Calculated properties

Q: What does GGA-PBE give for GaAl2PAs2 (P3m1) (+1% uniaxial strain along [0001])?
A: The volume is 22.9 Å³/atom.